Within vdW-DF3-opt2, ZrP2O7 [R-3] is found to have a formation energy from the elements of -2.73 eV/atom.